{"compound": "LaGeSe", "space_group": "P4/nmm", "method": "r²SCAN", "enthalpy of formation [eV/atom]": -1.41}
{"compound": "monoclinic Cu₃Ga₃Al₂(NH₃)₂Se₉", "space_group": "C2", "method": "rev-vdW-DF2", "atomic volume [Å³ per atom]": 18.3}
{"compound": "cubic Hf(SeO₃)₂", "space_group": "Pa3̄", "method": "r2SCAN+rVV10", "enthalpy of formation [eV/atom]": -1.82}
{"compound": "Mn11Sb2O14", "space_group": "R-3m", "method": "r2SCAN+U", "K_0 [GPa]": 39}
{"compound": "LaIrGa", "space_group": "Pnma", "method": "r²SCAN", "enthalpy of formation [eV/atom]": -0.85}
{"compound": "orthorhombic BaGdO₂F", "space_group": "Imma", "method": "r²SCAN", "ρ [g/cc]": 6.55, "ΔE vs. competing phases [meV atom⁻¹]": 98, "atomization energy per atom [eV/atom]": 6.12}
{"compound": "cubic V₂WRu", "space_group": "Fm3̄m", "method": "GGA-PBEsol", "atomic volume [Å³ per atom]": 13.6}
{"compound": "rhombohedral NaTaN₂", "space_group": "R3", "method": "r²SCAN", "shear modulus μ [GPa]": 28, "E-modulus [GPa]": 70}
{"compound": "rhombohedral Zn₂Sc₂O₅", "space_group": "R3m", "method": "r²SCAN", "K_0 [GPa]": 161}
{"compound": "rhombohedral Ba₂La₂As₃", "space_group": "R3̄m", "system": "(0001) facet", "method": "r2SCAN+rVV10", "surface energy σ [J m⁻²]": 0.28}
{"compound": "monoclinic Cu₇Se₄", "space_group": "C2/m", "method": "HSE", "calculated VBM–CBM gap [eV]": 0.00}
{"compound": "tetragonal ScHfPt₅", "space_group": "P4/mmm", "method": "r²SCAN", "ρ [g/cc]": 16.16, "atomization energy per atom [eV/atom]": 6.50, "electronic DOS g(E_F) [per eV per atom]": 0.487}
{"compound": "hexagonal ordered Mg₀.₂₅Zn₀.₇₅O", "space_group": "P6₃mc", "method": "r²SCAN", "net magnetization [μB/atom]": 0.00}
{"compound": "tetragonal Zr₂₁S₈", "space_group": "I4/m", "system": "(001) facet", "method": "r²SCAN", "work function [eV]": 3.13}
{"compound": "tetragonal MgAl₂GeP₄", "space_group": "I4̄", "method": "r²SCAN", "enthalpy of formation [eV/atom]": -0.54}
{"compound": "Mg2VB5", "space_group": "Cmcm", "system": "(111) surface", "method": "r²SCAN", "surface energy σ [J m⁻²]": 2.02}
{"compound": "rhombohedral La₃Si₂", "space_group": "R3̄", "system": "(0001) facet", "method": "r²SCAN", "surface energy σ [J m⁻²]": 0.81}
{"compound": "monoclinic K₂SbOF₅", "space_group": "Cm", "method": "r2SCAN+rVV10", "net magnetization [μB/atom]": 0.00}
{"compound": "tetragonal Au₃Cd₅", "space_group": "I4/mcm", "method": "r²SCAN", "net magnetization [μB/atom]": 0.00}
{"compound": "hexagonal Hf₁₅MoC₁₆", "space_group": "P6₃/mmc", "method": "r²SCAN", "K_0 [GPa]": 252}
{"compound": "Rb2BeH4", "space_group": "Pnma", "method": "r2SCANh", "calculated VBM–CBM gap [eV]": 5.82}
{"compound": "ilmenite KSbO₃", "method": "r²SCAN", "r2SCAN electronic dielectric constant": 3.02}
{"compound": "triclinic Ga₂Ge₂O₇", "space_group": "P1̄", "method": "r²SCAN", "atomic volume [Å³ per atom]": 9.6}
{"compound": "Li3CuF6", "space_group": "Ia-3", "method": "a learned potential, on slabs that it relaxed and DFT didn't", "area-weighted surface energy of the Wulff shape (MLIP-relaxed slabs, no DFT relaxation) [J m⁻²]": 0.64, "percentage area of the dominant form in the equilibrium habit, from slabs optimised with a machine-learned interatomic potential and not DFT [%]": 33, "equilibrium morphology flatness from MLFF-optimised slabs without DFT re-optimisation": 1, "equilibrium morphology elongation (slabs optimised with an ML potential, not with DFT)": 1, "Wulff shape sphericity (MLIP-relaxed slabs, no DFT relaxation)": 0.97}